Calculated properties

Crystal & Space group & System & Theory & Remark & ΔH$_{f}$ [eV atom⁻¹] \\
\hline
monoclinic Ni$_{2}$Co$_{2}$VTaSi$_{6}$ & Pm, No. 6 & superlattice, 2/2 stacking & PBEsol & - & -0.52 \\
hexagonal Sn$_{2}$Pu & P6/mmm, No. 191 & - & vdW-DF-cx & doubtful: it includes the strain energy of another functional's geometry & -0.35 \\